Computed values

compound & space group & case & functional & result \\
\hline
SbB$_2$O$_4$F & P3$_2$, No. 145 & Mössbauer signal from 121Sb nuclei & DFT (r2SCAN) & isomer shift against InSb (Sb) -8.13 mm/s; quadrupole coupling (Sb) 10.79 mm/s; field gradient Vzz (Sb) -24.6 ×10²¹ V/m²; field gradient's asymmetry (Sb) 0.15 \\
Sb$_2$O$_2$(CO$_3$) & Cm, No. 8 & Mössbauer signal from 121Sb nuclei & r2SCAN+rVV10 & isomer shift against InSb (Sb) -4.79 mm/s; quadrupole coupling (Sb) 17.18 mm/s; field gradient Vzz (Sb) -39.2 ×10²¹ V/m²; field gradient's asymmetry (Sb) 0.54 \\
Sr2BiSbO6 & P21/c & 121Sb Mössbauer spectrum & DFT (r2SCAN) & isomer shift against InSb (Sb) 7.60 mm/s; quadrupole coupling (Sb) 0.44 mm/s; field gradient Vzz (Sb) 1.01 ×10²¹ V/m²; field gradient's asymmetry (Sb) 0.99 \\
HfTiSbP & P63mc & 121Sb Mössbauer spectrum & DFT (r2SCAN) & isomer shift against InSb (Sb) 1.22 mm/s; quadrupole coupling (Sb) 2.56 mm/s; field gradient Vzz (Sb) -5.84 ×10²¹ V/m²; field gradient's asymmetry (Sb) 0.00 \\
La$_2$SbO & P4/nmm, No. 129 & Mössbauer signal from 121Sb nuclei & r2SCAN+rVV10 & isomer shift against InSb (Sb) 1.45 mm/s; quadrupole coupling (Sb) 0.29 mm/s; field gradient Vzz (Sb) -0.66 ×10²¹ V/m²; field gradient's asymmetry (Sb) 0.00 \\
Y$_5$Pt$_2$Sb & I4/mcm, No. 140 & Mössbauer signal from 121Sb nuclei & DFT (r2SCAN) & isomer shift against InSb (Sb) 1.73 mm/s; quadrupole coupling (Sb) -0.21 mm/s; field gradient Vzz (Sb) 0.47 ×10²¹ V/m²; field gradient's asymmetry (Sb) 0.00 \\
Fr$_5$Sb$_2$Br$_{12}$ & C2/m, No. 12 & Mössbauer signal from 121Sb nuclei & r2SCAN+rVV10 & isomer shift against InSb (Sb) -7.26 mm/s; quadrupole coupling (Sb) 0.50 mm/s; field gradient Vzz (Sb) -1.14 ×10²¹ V/m²; field gradient's asymmetry (Sb) 0.15 \\
ZrPd$_4$Sb & Cmmm, No. 65 & Mössbauer signal from 121Sb nuclei & DFT (r2SCAN) & isomer shift against InSb (Sb) 2.40 mm/s; quadrupole coupling (Sb) -2.77 mm/s; field gradient Vzz (Sb) 6.32 ×10²¹ V/m²; field gradient's asymmetry (Sb) 0.53 \\
Y$_4$GaCSb & Cmcm, No. 63 & Mössbauer signal from 121Sb nuclei & DFT (r2SCAN) & isomer shift against InSb (Sb) 1.74 mm/s; quadrupole coupling (Sb) 4.36 mm/s; field gradient Vzz (Sb) -9.95 ×10²¹ V/m²; field gradient's asymmetry (Sb) 0.09 \\
Ge$_3$Sb$_2$O$_9$ & P6$_3$/m, No. 176 & Mössbauer signal from 121Sb nuclei & r2SCAN+rVV10 & isomer shift against InSb (Sb) -5.07 mm/s; quadrupole coupling (Sb) 17.64 mm/s; field gradient Vzz (Sb) -40.2 ×10²¹ V/m²; field gradient's asymmetry (Sb) 0.00 \\
AuSb$_2$O$_6$ & P4$_2$/mnm, No. 136 & Mössbauer signal from 121Sb nuclei & DFT (r2SCAN) & isomer shift against InSb (Sb) 7.32 mm/s; quadrupole coupling (Sb) 1.93 mm/s; field gradient Vzz (Sb) -4.41 ×10²¹ V/m²; field gradient's asymmetry (Sb) 0.57 \\
Sr2RuSbO6 & P21/c, no. 14 & 121Sb Mössbauer parameters & DFT (r2SCAN) & isomer shift against InSb (Sb) 7.38 mm/s; quadrupole coupling (Sb) 1.84 mm/s; field gradient Vzz (Sb) -4.20 ×10²¹ V/m²; field gradient's asymmetry (Sb) 0.25 \\
Sr$_3$SbP & P2$_1$/c, No. 14 & Mössbauer signal from 121Sb nuclei & r2SCAN+rVV10 & isomer shift against InSb (Sb) 1.44 mm/s; quadrupole coupling (Sb) 1.59 mm/s; field gradient Vzz (Sb) -3.62 ×10²¹ V/m²; field gradient's asymmetry (Sb) 0.75 \\
Au$_3$Bi$_2$Sb$_2$ & C2/m, No. 12 & Mössbauer signal from 121Sb nuclei & r2SCAN+rVV10 & isomer shift against InSb (Sb) -2.23 mm/s; quadrupole coupling (Sb) -3.73 mm/s; field gradient Vzz (Sb) 8.50 ×10²¹ V/m²; field gradient's asymmetry (Sb) 0.17 \\
orthorhombic ZnSb & Pbca & 121Sb Mössbauer spectrum & DFT (r2SCAN) & isomer shift against InSb (Sb) 0.00 mm/s; quadrupole coupling (Sb) -8.86 mm/s; field gradient Vzz (Sb) 20.2 ×10²¹ V/m²; field gradient's asymmetry (Sb) 0.56 \\
ordered HfSb$_{0.5}$As$_{0.5}$ & P6$_3$/mmc, No. 194 & Mössbauer signal from 121Sb nuclei & DFT (r2SCAN) & isomer shift against InSb (Sb) 1.75 mm/s; quadrupole coupling (Sb) 1.15 mm/s; field gradient Vzz (Sb) -2.62 ×10²¹ V/m²; field gradient's asymmetry (Sb) 0.00 \\
cubic K3Sb & Fm-3m & 121Sb Mössbauer spectrum & r2SCAN+rVV10 & isomer shift against InSb (Sb) 1.08 mm/s; quadrupole coupling (Sb) 0.00 mm/s \\
bytízite (Cu$_3$SbSe$_3$) & - & Mössbauer signal from 121Sb nuclei & DFT (r2SCAN) & isomer shift against InSb (Sb) -4.61 mm/s; quadrupole coupling (Sb) 8.84 mm/s; field gradient Vzz (Sb) -20.2 ×10²¹ V/m²; field gradient's asymmetry (Sb) 0.23 \\
MnSbS$_2$Cl & Pnma, No. 62 & Mössbauer signal from 121Sb nuclei & r2SCAN+rVV10 & isomer shift against InSb (Sb) -6.46 mm/s; quadrupole coupling (Sb) 9.10 mm/s; field gradient Vzz (Sb) -20.8 ×10²¹ V/m²; field gradient's asymmetry (Sb) 0.09 \\
NiPt$_5$Sb & P4/mmm, No. 123 & Mössbauer signal from 121Sb nuclei & DFT (r2SCAN) & isomer shift against InSb (Sb) 2.35 mm/s; quadrupole coupling (Sb) 2.75 mm/s; field gradient Vzz (Sb) -6.28 ×10²¹ V/m²; field gradient's asymmetry (Sb) 0.05 \\
RbHgSb & P6$_3$/mmc, No. 194 & Mössbauer signal from 121Sb nuclei & r2SCAN+rVV10 & isomer shift against InSb (Sb) 0.10 mm/s; quadrupole coupling (Sb) 14.42 mm/s; field gradient Vzz (Sb) -32.9 ×10²¹ V/m²; field gradient's asymmetry (Sb) 0.00 \\
ordered Na$_2$AuSb$_{0.5}$As$_{0.5}$ & Amm2, No. 38 & Mössbauer signal from 121Sb nuclei & DFT (r2SCAN) & isomer shift against InSb (Sb) 1.04 mm/s; quadrupole coupling (Sb) 5.67 mm/s; field gradient Vzz (Sb) -12.9 ×10²¹ V/m²; field gradient's asymmetry (Sb) 0.37 \\
Ti$_2$VSb & Ama2, No. 40 & Mössbauer signal from 121Sb nuclei & DFT (r2SCAN) & isomer shift against InSb (Sb) 3.10 mm/s; quadrupole coupling (Sb) -1.21 mm/s; field gradient Vzz (Sb) 2.76 ×10²¹ V/m²; field gradient's asymmetry (Sb) 0.63 \\
NiPdCuSb & F$\bar{4}$3m, No. 216 & Mössbauer signal from 121Sb nuclei & DFT (r2SCAN) & isomer shift against InSb (Sb) 2.60 mm/s; quadrupole coupling (Sb) 0.00 mm/s \\